Calculated properties

When the reaction Mo(C6H6)2 → C12H11Mo* + H* (by C-H scission) on OH-terminated a-WO3 (4.1 OH/nm²) as a model for tungsten native oxide (simulation cell cross-section 1.46 nm²) is calculated with r2SCAN+rVV10 (remark: this method missed its lab check on barriers; a higher saddle may lie on the way; a lower path may exist; a structure isn't fully relaxed; one patch of a glass that a learned potential made; the path was followed in a higher electronic state), the ETS − E(separated reactants) is 0.27 eV. We ran ωB97M-V/C-PCM//B3LYP-D4 with no outer waters on the aqueous equilibrium [TaO(OH)3(H2O)2] + C6H5NO2 ⇌ [TaO(C6H4NO2)(OH)2(H2O)] + 2 H2O (ligand, in any protonation state: picolinate) (remark: not checked against measurements, and ωB97M-V/SMD's mean absolute error on binding constants is 8.1 log units) and found that its log K at 25 °C is 10.8. We ran LAK on r2SCAN geometries on a Zn atom (bonded to 3 O; 3.21 Å from the defect) at an O vacancy (charge 0; the missing O was bonded to 1 In and 2 Ga; nearest metals Ga at 1.5 Å, In at 1.9 Å, Ga at 2.7 Å, Zn at 3.2 Å and Zn at 3.3 Å) in low-density amorphous structure of InGaZnO4 at 4.75 grams per cubic centimetre (remark: such values missed their lab check; a learned potential made the glass) and found that its zinc-67 quadrupolar coupling C_Q is 52.7 MHz. We ran HSE06 on r2SCAN+rVV10 geometries on α-PbO2-type TiO2 with 4 Al for Ti and 2 O vacancies in 12 formula units (one special quasirandom structure, stress-free, space group P1) (remark: not checked against measurements; the α-PbO2-type cell is partly reconstructed; the α-PbO2-type cell's phonons weren't tested) and found that its calculated band-gap energy is 4.80 eV. We ran r2SCAN ΔSCF on r2SCAN+rVV10 geometries on an O atom (in OH; bonded to H, and to Ta of the surface) of reacted H2O (split into OH (on Ta) and H (on N)) on clean (100) facet of the cubic polymorph of TaN (distorted structure) (θ = 0.65 nm⁻²) (remark: its lab check passed, but had no case like this; the thin slab distorts; the surface is metastable, as it has a lower form; the slab is probably too thin, so it may be 0.4 eV off; other products may be lower) and found that its O 1s core-level binding energy (CLBE, Fermi-level reference, aligned to one measured peak) is 531.55 eV. When the gas-phase reaction Al(C2H5)2F → Al(C2H5)F + C2H5 is calculated with a collision-limit estimate on CCSD(T)//PBE0-D3(BJ) with Lindemann falloff (remark: not checked against measurements), the decadic logarithm of the maximum rate coefficient in s⁻¹ at 300 °C in 100 Pa of N2 is -9.6. We ran r2SCAN+rVV10 on the reaction C4H9S* + NH3 → BuSH + NH2* at a full inhibitor layer of butanethiol (bound by BuSH → C4H9S* + ½ H2; 5.7 per nm²) on clean Ru(0001) (simulation cell cross-section 1.57 nm²) (remark: this method missed its lab check on layers' densities and losses; a higher saddle may lie on the way) and found that its ETS − E(separated reactants) is 1.25 eV. We ran RPBE on an As dangling bond (backed by two Ga and one As) near the interface of Al2O3 on As-terminated GaAs(001) (1.6 Å into the GaAs from interface 2, the lower As-terminated (001) face of GaAs against Al2O3, total charge 0, reaction: As-H → bare As + H in a nearby bond) (remark: one path at one site in one model; the bonds that change differ from those named; not checked against measurements) and found that its total-energy change from initial to final state is -0.40 eV. When the reaction HfCl4 → HfCl3* + Cl* at a full inhibitor layer of butanal (bound by butanal → C4H7O* + H*; 3.8 per nm²), less one molecule per cell, on bare TiSi2 (C54) (001) (simulation cell cross-section 1.57 nm²) is calculated with optB88-vdW//r2SCAN+rVV10 (remark: not checked against measurements; other bonds change too; the inhibitors move aside, over an unknown barrier; the slab has a lower form), the ETS − E(separated reactants) is -2.17 eV, the increase in TS energy caused by the inhibitor, relative to the uninhibited surface, each at its best site is 1.04 eV and the ΔEr for forming the adsorbed products from the non-interacting reactants is -2.20 eV. When a C atom (in C8H13Pt; bonded to 3 H and Pt; C-Pt 2.06 Å) of reacted Pt(MeCp)Me3 (split into C8H13Pt (on Si) and CH3 (on Si)) on bare Pnma-NiSi(010) (shortest cell edge along b) (θ = 0.89 nm⁻²) is calculated with PBEsol ΔSCF on r2SCAN+rVV10 geometries (remark: its lab check passed, but had no case like this; the thin slab distorts; the surface is metastable, as it has a lower form; other products may be lower), the C 1s core-level binding energy (CLBE, Fermi-level reference, aligned to one measured peak) is 284.15 eV. We ran r2SCAN + T-matrix and Boltzmann transport on H on N's site in wurtzite AlN (space group P63mc) (charge +2, no free-carrier scattering, averaged over directions) (remark: this method missed its lab check on dopants that give free carriers; the defect's scattering is probably a little low) and found that its lattice contribution to the thermal conductivity at 300 K with 1 × 10¹⁷ defects per cm³ is 344 W m-1 K-1, its lattice thermal conductivity at 300 K for a defect concentration of 1 × 10¹⁸ cm⁻³ is 337 W m-1 K-1, its lattice thermal conductivity (LTC) with 1 × 10^19 defects/cm^3 at T = 300 K is 290 W m-1 K-1, its κph (T = 300 K, N_def = 1 × 10²⁰ cm⁻³) is 165 W m-1 K-1 and its κL at 300 K with 1 × 10²¹ defects/cm³ is 63.7 W m-1 K-1. When indium incorporated on the silicon sublattice (In_Si) in 3C-silicon carbide (space group F-43m) (best-case growth conditions for incorporation, μ_In = 0 eV and μ_Si = -0.59 eV with the elemental standard states as zero) is calculated with r2SCAN with HSE06 band edges (remark: not checked against measurements), the formation energy (charge 0, Fermi level at VBM) is 4.20 eV, the formation energy (charge -1, Fermi level at VBM) is 4.79 eV and the formation energy (EF = Eg/2) is 3.68 eV.